When a Ba dopant on a Sr site in monoclinic Sr2ZrTiO6 (No. 12) (1 out of 6) is calculated with DFT (r2SCAN), the substitution energy is 0.18 eV.

When a Cu dopant on a Zn site in tetragonal Sc2RuZn2 (No. 139) (1 out of 10) is calculated with DFT (r2SCAN), the substitution energy is -0.18 eV.

We ran SCAN+rVV10 on a Pb dopant on an In site (site 2 of 4) in triclinic In4AlAs3Sb2 (No. 1) (1 out of 12) (remark: doubtful: it includes the strain energy of another functional's geometry) and found that its substitution energy is 1.05 eV.

We ran DFT (PBEsol) on a Ge dopant on a Si site in orthorhombic La2AlSi (No. 26) (1 out of 8) and found that its substitution energy is -0.26 eV.

We ran r²SCAN+D3(BJ)+SOC on a P dopant on a C site (site 2 of 2) in monoclinic Hf5C3Sn2 (No. 12) (1 out of 9) (remark: doubtful: it includes the strain energy of another functional's geometry) and found that its substitution energy is 0.68 eV.

When a Sn dopant on a Ge site in cubic Ti4Co7Ge6 (No. 229) (1 out of 12) is calculated with r²SCAN+rVV10, the substitution energy is 1.20 eV.

When an Y dopant on a Sr site in orthorhombic SrCuO2 (1 out of 8) is calculated with DFT (r2SCAN), the substitution energy is -1.57 eV.

We ran r²SCAN-L on Li substituting for Mn in MnAl12 (Im-3) (1 in 4) (remark: doubtful: it includes the strain energy of another functional's geometry) and found that its substitution energy is 1.96 eV.

When an Al dopant on a Mo site in rhombohedral MoB2 (1 out of 8) is calculated with DFT (r2SCAN), the substitution energy is 1.60 eV.

When Zn substituting for Cu (site 1 of 2) in Cu3SbS4 (Pmn21) (1 in 12) is calculated with optPBE-vdW (remark: doubtful: it includes the strain energy of another functional's geometry), the substitution energy is -0.71 eV.

When a Se dopant on a P site in tetragonal Al3N2P (No. 119) (1 out of 9) is calculated with DFT (r2SCAN), the substitution energy is 0.37 eV.

When Bi substituting for W in WGe2 (I4/mmm) (1 in 9) is calculated with TM (remark: doubtful: it includes the strain energy of another functional's geometry), the substitution energy is 4.33 eV.

We ran SCAN+rVV10 on a S dopant on a P site in tetragonal ordered GaP0.5Sb0.5 (No. 122) (1 out of 10) (remark: doubtful: it includes the strain energy of another functional's geometry) and found that its substitution energy is 0.51 eV.

When As substituting for S (site 5 of 8) in Sn3Pt2S8Se2 (P3m1) (1 in 24) is calculated with PET-MAD-S 1.6+D3(BJ) (machine-learned potential), the substitution energy is 0.55 eV.

We ran PET-OMat-S (machine-learned potential) on a P dopant on a Si site in rhombohedral GeSiC3 (No. 166) (1 out of 8) and found that its substitution energy is 0.82 eV.

When a Te dopant on a Se site (site 7 of 8) in trigonal HfZr2TiSe8 (No. 156) (1 out of 32) is calculated with DFT-LDA (remark: doubtful: it includes the strain energy of another functional's geometry), the substitution energy is 0.85 eV.